Calculated properties

Calculations on an As vacancy near the interface of Al2O3 on cation-terminated In0.5Ga0.5As(001) (1.9 Å into the In0.5Ga0.5As from interface 2, the lower cation-terminated (001) face of In0.5Ga0.5As against Al2O3, at a site bonded to 2 Ga + 2 In) with TASK (remark: one site in one model; one charge is only metastable; includes a wider rearrangement of the stack; the defect moves or rebonds away from this site; the same calculation in HSE06 missed its lab check) yield an ε(+3/+1) − E_VBM, In₀.₅Ga₀.₅As of -0.05 eV and an ε(+2/+1) − E_VBM, In₀.₅Ga₀.₅As of -0.34 eV.